Simulation summary

PBE predicts that Au1 Na5 O2 S1 in P4/mmm, no. 123 (under biaxial strain of -0.8% in the (001) plane) has an average electron effective mass of 0.47 m_0.